Calculated properties

According to r²SCAN ΔSCF, C_Si-F_O in α-quartz SiO2 (charge +1, atom: C with 3 O at 1.28 to 1.29 Å, part of the defect) (remark: such values missed their lab check; less sure, as charge may have moved towards the hole) has a core-level C 1s binding-energy shift (relative to C on Si's site at charge 0) of 1.12 eV and a final-state (screening) part of the C 1s shift (relative to C on Si's site at charge 0) of -0.10 eV.